{"formula": "trigonal Pt8Ag14F", "sg": "P3m1", "case": "(0001) surface", "xc": "RPBE", "adsorption energy of OOH by RPBE [eV]": 4.47}
{"formula": "Pt2Te3", "sg": "R-3c", "case": "(0001) surface, slab: large", "xc": "RPBE", "adsorption energy of OOH by RPBE [eV]": 4.13}